Simulation summary

With DFT-HSE06, we obtain for alpha-PbO (P4/nmm) (+3% uniaxial strain along [001], other dimensions held) a calculated band gap of 2.04 eV. When unstrained PbO (α, P4/nmm) is measured, the band gap is 1.96 eV (direct). With DFT-HSE06, we obtain for tetragonal Pb3PtBa (I4mm) a calculated band gap of 0.00 eV. With DFT-HSE06, we obtain for MgCd3Se2Te2 (Amm2) a calculated band gap of 1.64 eV. With rMS-RPBEl, we obtain for Sc2SeS (R3m) a calculated band gap of 0.00 eV.